Calculated properties

crystal & system & functional & remark & result \\
\hline
atomic fluorine adsorbed on the silicon-terminated (011) surface of PtSi & axes b < a < c, the most weakly bound atom of an adsorbed layer of 10.1 F atoms/nm² (8 per cell), with the others left on the surface, most stable site & rev-vdW-DF2 & the layer reconstructs the surface, and other reconstructions may be lower; metastable, as a structure with a displaced host atom lies lower & frozen-host frequency of the lowest-lying of the three vibrational modes of the fluorine atom 105 cm-1; middle of the three vibrational frequencies of F (host atoms fixed) 160 cm-1; vibrational wavenumber of F in the frozen host (highest of its three modes) 653 cm-1 \\
interstitial F in the subsurface region of the Al-terminated γ-TiAl (110) surface & indices of the four-atom cell, the most weakly bound atom of an adsorbed layer of 4.4 F atoms/nm² (3 per cell), with the others left on the surface, most stable site up to 2.15 Å deep & rev-vdW-DF2 & - & frozen-host frequency of the lowest-lying of the three vibrational modes of the fluorine atom 254 cm-1; middle of the three vibrational frequencies of F (host atoms fixed) 275 cm-1; vibrational wavenumber of F in the frozen host (highest of its three modes) 435 cm-1 \\
transition state for diffusion of F into the Al-terminated θ-CuAl2(001) surface & θ_F = 9.6 nm⁻² (7 atoms/cell), least-bound adatom between its lowest on-surface minimum and its lowest subsurface minimum at depth ≤ 2.15 Å, rest of the adlayer still adsorbed & rev-vdW-DF2 & the layer reconstructs the surface, and other reconstructions may be lower; a whole plane shifted sideways, so it may depend on the slab's size; the saddle leads to a state with a displaced host atom & wavenumber ν̃ of the lower of two localised F modes across the path in a static lattice 247 cm-1; wavenumber ν̃ of the higher of two localised F modes across the path in a static lattice 350 cm-1 \\